Calculated properties

(101)-oriented alpha-cristobalite SiO2 with 4.9 Q3 Si-OH surface sites per nm², band of the Si-O stretch of OH bonded to Si (mixed with the motion of the slab's own bonds; bend of OH bonded to Si; the higher in wavenumber of 2 such; one mode per cell) at the reacting site before the step B-O-H* + Hf(NMe2)4 → B-O-Hf(NMe2)3* + HNMe2 (earlier: BCl3 binds at O-H and loses Cl as HCl, then H2O replaces the grafted group's Cl with OH, releasing HCl (twice)), slab model with a cell area of 1.6 nm²
functional: GGA-PBEsol
remark: such values missed their lab check in r2SCAN+rVV10
wave number (harmonic): 1002 cm^-1